HSE06 gives the Si self-interstitial in diamond cubic silicon (charge -1, spin 1/2, about C2v symmetry, nucleus: Si with 5 Si at 2.35 to 2.46 Å, 2.46 Å from the atom with the most spin, mean of 2 alike) (remark: probably depends on the cell's size; sensitive to the k-mesh; the isotropic part lacks core polarization) an A_iso(²⁹Si) of 22.9 MHz and a ²⁹Si anisotropic hyperfine parameter b (with A∥ = a + 2b) of 0.66 MHz.
HSE06 on r²SCAN geometries predicts that an O atom (bonded to 3 In and 1 Zn; 3.83 Å from the defect) at interstitial H (charge +1; as a hydroxyl; nearest metals Zn at 2.2 Å, Zn at 2.3 Å, Zn at 2.4 Å, In at 2.8 Å and In at 2.9 Å) in a-InGaZnO (In:Ga:Zn = 5:1:6) (remark: such values missed their lab check; a learned potential made the glass) has a nuclear quadrupole coupling constant C_Q of ¹⁷O of 1.84 MHz.
r²SCAN gives an O atom (bonded to 3 In and 1 Zn; 3.77 Å from the defect) at interstitial H (charge -1; as H on metal; nearest metals Zn at 1.8 Å, In at 1.9 Å, Zn at 2.5 Å, In at 2.7 Å and Ga at 3.3 Å) in a-InGaZnO (In:Ga:Zn = 3:1:2) (remark: such values missed their lab check; a learned potential made the glass; usually not the lowest form at this charge; includes a lasting rearrangement of the glass) a nuclear quadrupole coupling constant C_Q of ¹⁷O of 2.46 MHz and an EFG asymmetry parameter η of 0.24.
scalar-relativistic r²SCAN predicts that a neutral Ca atom interacting with a neutral Zn atom in vacuum (unrestricted formalism, lowest electronic state obtained) has a N↑ − N↓ at 1.8 Å separation of 2, a N↑ − N↓ at 2 Å separation of 2, a N↑ − N↓ at 2.2 Å separation of 2, a N↑ − N↓ at 2.4 Å separation of 2, a N↑ − N↓ at 2.6 Å separation of 0.00 and a N↑ − N↓ at 2.8 Å separation of 0.00.
harmonic transition-state theory on RPBE//rev-vdW-DF2 predicts that the reaction Ni(iPr-dad)2* → Ni(iPr-dad)* + iPr-dad* on Ni/Si-terminated NiSi(111) (iPr-dad: 1,4-diisopropyl-1,4-diazabutadiene) (remark: the path may rise further; only an estimate, as no saddle converged; the reactant is unbound in this method, so this means little) has a log10 of the forward rate coefficient in s⁻¹ at 200 °C of 8.4, a log10 of the forward rate coefficient in s⁻¹ at 300 °C of 9.0 and a log10 of the forward rate coefficient in s⁻¹ at 400 °C of 9.5.
scalar-relativistic r²SCAN predicts that an isolated pair of neutral Zn and Au atoms (lowest electronic state found) has a HOMO energy at 1.4 Å of -4.29 eV, a HOMO energy at 1.5 Å of -4.42 eV, a HOMO energy at 1.6 Å of -4.53 eV, a HOMO energy at 1.8 Å of -4.75 eV, a HOMO energy at 2 Å of -4.93 eV and a HOMO energy at 2.2 Å of -5.09 eV.
scalar-relativistic r²SCAN gives a neutral Mg atom interacting with a neutral Mo atom in vacuum (state: lowest found, energy reference: free atoms) (remark: not checked against measurements) an interaction energy at a separation of 1.8 Å of 5.089 eV, an interaction energy at a separation of 2 Å of 2.659 eV, an interaction energy at a separation of 2.2 Å of 1.023 eV, an interaction energy at a separation of 2.4 Å of 0.129 eV, an interaction energy at a separation of 2.6 Å of -0.307 eV and an interaction energy at a separation of 2.8 Å of -0.478 eV.
r²SCAN+rVV10 predicts that Mg-doped rocksalt ZnO with 16.7% of the cation sites substituted (fully relaxed, single Zn40Mg8O48 SQS) has a Zn effective coordination number of 6.0, a mean bond length of zinc atoms of 2.126 Å, a Mg effective coordination number of 6.0, a mean bond length of magnesium atoms of 2.104 Å, an O effective coordination number of 6.0 and a mean bond length of oxygen atoms of 2.122 Å.